Crystal; Symmetry; Case; Theory; Remark; Substitution energy [eV]
Y2RuFeSi2; P-4m2; Ge replacing Si (GeSi), 1 in 8; SevenNet-l3i5 (machine-learned potential); -; 0.2
BeP2 (beryllium diphosphide); C2/c; Cl replacing P (ClP) (site 1 of 5), 1 in 48; r2SCAN; -; 1.4
AgCu7; Fmmm; Au replacing Ag (AuAg), 1 in 4; vdW-DF2; -; -0.4
Y4Ge2N; I4/mmm; Si substituting for Ge, 1 in 10; MACE-MPA-0 (machine-learned potential); -; 0.2
La6Rh2CoAu; R3; Pt substituting for Rh (next to 1 Au and 6 La), 1 in 8; PBEsol; -; -0.7
AgTe3I; Pmna; S substituting for Te (3-fold site), 1 in 24; rVV10; doubtful: it includes the strain energy of another functional's geometry; -0.1
Ni8AgCu4Sn3; Pmmm; Co substituting for Ni (next to 2 Ag, 4 Cu, 4 Ni and 2 Sn), 1 in 16; r2SCAN; -; 0.8
orthorhombic perovskite scandium orthoaluminate; -; Te replacing Al (TeAl), 1 in 8; PBEsol; -; 10.4
B1 gallium mononitride; -; Br replacing N (BrN), 1 in 27; HSE06; doubtful: it includes the strain energy of another functional's geometry; 5.7
Ba3Ta2O7; I4/mmm; Y replacing Ta (YTa), 1 in 4; MACE-MPA-0 (machine-learned potential); -; -3.1
Rh3Ga2Al2; R-3m; Pb replacing Al (PbAl), 1 in 8; PBEsol; -; 2.6
MoN; P3m1; Zr substituting for Mo, 1 in 18; SevenNet-l3i5 (machine-learned potential); -; -2.9
chalcopyrite copper indium ditelluride; -; Ga replacing In (GaIn), 1 in 8; r²SCAN+SOC; doubtful: it includes the strain energy of another functional's geometry; 0.2
In2Al5P2As5; R3m; Si substituting for As (site 1 of 5), 1 in 20; PBEsol; -; 1.9
Nb5Se4; I4/m; Ta replacing Nb (TaNb) (12-fold site), 1 in 15; PET-MAD-S 1.6 (machine-learned potential); -; 0.2
Sr2Zn3InAl4; C222; Ga replacing Zn (GaZn) (4-fold site), 1 in 9; r2SCAN; doubtful; -0.2